DFT results

In2GaO4 in Fd-3m by r2SCAN -> variation of reflectance R with polarisation at 633 nm 0 points, ⟨ε_2^inter⟩ (λ = 800–2500 nm) 1.3, volume-normalized absorption cross-section of a small spherical particle in water, averaged over λ = 700–1350 nm 38.7 μm² per μm³, volume-normalized absorption cross-section of a small spherical particle in water, averaged over λ = 400–700 nm 13.8 μm² per μm³
Ti₄N₅ in I4/m, no. 87 by r2SCAN -> variation of reflectance R with polarisation at 633 nm 6 points, a* minus b* in the CIE L*a*b* colour space -8.0
AlTiN2 in R-3m by r²SCAN+rVV10 -> variation of reflectance R with polarisation at 633 nm 49 points
rock-salt InTe by r²SCAN+rVV10 -> variation of reflectance R with polarisation at 633 nm 0 points
Cu₄Mg₄LiGe₄ in P4̄3m, no. 215, wavelength: 633, thickness: 10 by PBEsol -> variation of reflectance R with polarisation at 633 nm 0 points
WK₆Rb₆O₆ in R3̄, no. 148 by r2SCAN -> variation of reflectance R with polarisation at 633 nm 5 points, ⟨ε_2^inter⟩ (λ = 800–2500 nm) 5.6, volume-normalized absorption cross-section of a small spherical particle in water, averaged over λ = 700–1350 nm 45.0 μm² per μm³, volume-normalized absorption cross-section of a small spherical particle in water, averaged over λ = 400–700 nm 9.7 μm² per μm³
LaSr₃O₄ in P4/mmm, no. 123 by r2SCAN -> variation of reflectance R with polarisation at 633 nm 22 points, ⟨ε_2^inter⟩ (λ = 800–2500 nm) 3.3, volume-normalized absorption cross-section of a small spherical particle in water, averaged over λ = 700–1350 nm 36.0 μm² per μm³, volume-normalized absorption cross-section of a small spherical particle in water, averaged over λ = 400–700 nm 8.8 μm² per μm³
Hf₅Mg₃N₈ in R3̄m, no. 166 by r2SCAN -> variation of reflectance R with polarisation at 633 nm 6 points, ⟨ε_2^inter⟩ (λ = 800–2500 nm) 1.8, volume-normalized absorption cross-section of a small spherical particle in water, averaged over λ = 700–1350 nm 33.5 μm² per μm³, volume-normalized absorption cross-section of a small spherical particle in water, averaged over λ = 400–700 nm 6.5 μm² per μm³
LiPo₄Te₃ in Pbam, no. 55, wavelength: 633, thickness: 10 by r2SCAN -> variation of reflectance R with polarisation at 633 nm 2 points
W₂InO₆ in Fm3̄m, no. 225 by r²SCAN+rVV10 -> variation of reflectance R with polarisation at 633 nm 0 points, ⟨ε_2^inter⟩ (λ = 800–2500 nm) 2.7, volume-normalized absorption cross-section of a small spherical particle in water, averaged over λ = 700–1350 nm 22.9 μm² per μm³, volume-normalized absorption cross-section of a small spherical particle in water, averaged over λ = 400–700 nm 28.3 μm² per μm³
Na7Ca2Pd in P4/mmm by r2SCAN -> variation of reflectance R with polarisation at 633 nm 3 points, ⟨ε_2^inter⟩ (λ = 800–2500 nm) 11.9, volume-normalized absorption cross-section of a small spherical particle in water, averaged over λ = 700–1350 nm 1.9 μm² per μm³, volume-normalized absorption cross-section of a small spherical particle in water, averaged over λ = 400–700 nm 115.9 μm² per μm³
ZnCu₃Li₈Ge₄ in P4̄3m, no. 215 by r²SCAN+rVV10 -> variation of reflectance R with polarisation at 633 nm 0 points, a* minus b* in the CIE L*a*b* colour space 71
Mn₂LuPbTe₈ in P4mm, no. 99, wavelength: 633, thickness: 10 by r²SCAN+rVV10 -> variation of reflectance R with polarisation at 633 nm 26 points, a* minus b* in the CIE L*a*b* colour space 32
WK₁₂O₆ in R3̄, no. 148 by r2SCAN -> variation of reflectance R with polarisation at 633 nm 10 points, ⟨ε_2^inter⟩ (λ = 800–2500 nm) 6.9, volume-normalized absorption cross-section of a small spherical particle in water, averaged over λ = 700–1350 nm 45.3 μm² per μm³, volume-normalized absorption cross-section of a small spherical particle in water, averaged over λ = 400–700 nm 13.4 μm² per μm³
YHf3S6 in C2/m by r²SCAN+rVV10 -> variation of reflectance R with polarisation at 633 nm 10 points, ⟨ε_2^inter⟩ (λ = 800–2500 nm) 3.1, volume-normalized absorption cross-section of a small spherical particle in water, averaged over λ = 700–1350 nm 18.5 μm² per μm³, volume-normalized absorption cross-section of a small spherical particle in water, averaged over λ = 400–700 nm 13.9 μm² per μm³
ZnSc8Hf6N15 in R-3m by r2SCAN -> variation of reflectance R with polarisation at 633 nm 16 points, a* minus b* in the CIE L*a*b* colour space 67
Ho8Bi3O8Te in P4/mmm by r2SCAN -> variation of reflectance R with polarisation at 633 nm 38 points, a* minus b* in the CIE L*a*b* colour space 48
ordered MgCuSn₀.₇₅Ge₀.₂₅ in P4̄3m, no. 215 by r2SCAN -> variation of reflectance R with polarisation at 633 nm 0 points, a* minus b* in the CIE L*a*b* colour space 65
La₅Sr₄C₁₈ in P4/mmm, no. 123 by r2SCAN -> variation of reflectance R with polarisation at 633 nm 20 points, ⟨ε_2^inter⟩ (λ = 800–2500 nm) 2.9, volume-normalized absorption cross-section of a small spherical particle in water, averaged over λ = 700–1350 nm 44.5 μm² per μm³, volume-normalized absorption cross-section of a small spherical particle in water, averaged over λ = 400–700 nm 14.5 μm² per μm³
Hf₂MgS₄ in Fd3̄m, no. 227 by r2SCAN -> variation of reflectance R with polarisation at 633 nm 0 points, ⟨ε_2^inter⟩ (λ = 800–2500 nm) 7.4, volume-normalized absorption cross-section of a small spherical particle in water, averaged over λ = 700–1350 nm 31.8 μm² per μm³, volume-normalized absorption cross-section of a small spherical particle in water, averaged over λ = 400–700 nm 5.3 μm² per μm³
Hg₉Y₂Ge₄F₂₄ in P1̄, no. 2, wavelength: 633, thickness: 10 by r²SCAN+D4 -> variation of reflectance R with polarisation at 633 nm 70 points
Hg₂TeF₅ in Fmm2, no. 42 by r2SCAN -> variation of reflectance R with polarisation at 633 nm 85 points
LaCa₄O₅ in I4/m, no. 87 by r2SCAN -> variation of reflectance R with polarisation at 633 nm 1 points, ⟨ε_2^inter⟩ (λ = 800–2500 nm) 0.6, volume-normalized absorption cross-section of a small spherical particle in water, averaged over λ = 700–1350 nm 43.3 μm² per μm³, volume-normalized absorption cross-section of a small spherical particle in water, averaged over λ = 400–700 nm 3.9 μm² per μm³
LuS₂ in P4/nmm, no. 129 by r2SCAN -> variation of reflectance R with polarisation at 633 nm 56 points
Li2Zr3N4 in P-3m1 by r2SCAN -> variation of reflectance R with polarisation at 633 nm 6 points, a* minus b* in the CIE L*a*b* colour space -20
AgRb₃ in P2₁/m, no. 11, wavelength: 633, thickness: 10 by r2SCAN -> variation of reflectance R with polarisation at 633 nm 34 points
Zr₄LiN₅ in I4/m, no. 87 by r2SCAN -> variation of reflectance R with polarisation at 633 nm 28 points, ⟨ε_2^inter⟩ (λ = 800–2500 nm) 7.6, volume-normalized absorption cross-section of a small spherical particle in water, averaged over λ = 700–1350 nm 9.8 μm² per μm³, volume-normalized absorption cross-section of a small spherical particle in water, averaged over λ = 400–700 nm 27.2 μm² per μm³
Cd₂B₉N₉ in P1̄, no. 2 by r2SCAN -> variation of reflectance R with polarisation at 633 nm 26 points
InLaCaO₂ in I4mm, no. 107 by r2SCAN -> variation of reflectance R with polarisation at 633 nm 77 points, ⟨ε_2^inter⟩ (λ = 800–2500 nm) 4.2, volume-normalized absorption cross-section of a small spherical particle in water, averaged over λ = 700–1350 nm 9.4 μm² per μm³, volume-normalized absorption cross-section of a small spherical particle in water, averaged over λ = 400–700 nm 30.1 μm² per μm³
BiBaO₃ in Pm3̄m, no. 221 by r2SCAN -> variation of reflectance R with polarisation at 633 nm 0 points, ⟨ε_2^inter⟩ (λ = 800–2500 nm) 0.0, volume-normalized absorption cross-section of a small spherical particle in water, averaged over λ = 700–1350 nm 40.8 μm² per μm³, volume-normalized absorption cross-section of a small spherical particle in water, averaged over λ = 400–700 nm 4.3 μm² per μm³
Hg₉Lu₂Ge₄F₂₄ in P1̄, no. 2, wavelength: 633, thickness: 10 by r²SCAN+D4 -> variation of reflectance R with polarisation at 633 nm 61 points
MnNd₂Te₇ in Cmcm, no. 63, wavelength: 633, thickness: 10 by r²SCAN+rVV10 -> variation of reflectance R with polarisation at 633 nm 42 points